{"compound": "triclinic Fe1 O5 Ti2", "space_group": "P1̄, no. 2", "method": "DFT-HSE06", "lattice parameter a [Å]": 9.995, "b [Å]": 5.176, "lattice parameter c [Å]": 7.053}
{"compound": "CdZn3Se2Te2", "space_group": "P3m1", "system": "Al substituting for Cd, 1 in 4", "method": "DFT-r2SCAN", "lattice parameter a [Å]": 4.238, "lattice parameter c [Å]": 13.95, "average distance from the dopant site to its 4 nearest neighbors [Å]": 2.572, "per-atom volume change ΔV/V0 [%]": -0.087}